At the BEEF-vdW level, BaMgIn3 [I-4m2] (+1.5% uniaxial strain along [100]) shows a DOS within ~0.2 eV of EF of 0.355 states/eV per atom, an E_strain of 1.047 meV atom⁻¹ and an axial stress under uniaxial loading (tensile positive) of 0.685 GPa.